Calculated properties

calcium magnesium nickel hydride CaMg3Ni2H8 in #15 by DFT (r2SCAN) => calculated electronic band gap 1.45 eV
Y2Cu2O2(OH)SeS in R3m by r²SCAN+D4 => calculated electronic band gap 0.00 eV
Ga4Sb2O9 in #55 by hybrid DFT (HSE06) => calculated electronic band gap 4.09 eV
thorium zirconium nitride Th2ZrN4 in #55 by hybrid DFT (HSE06) => calculated electronic band gap 1.20 eV